Calculated properties

[DFT (r2SCAN)] Mg3HgTe4 (#121): magnetic moment = 0.00 Bohr magnetons per atom
[diffusion Monte Carlo on cohesion (with LDA's fixed nodes, against r²SCAN+rVV10)] K3SbS3 (P213): ΔE_coh (DMC − DFT) = -0.07 eV/atom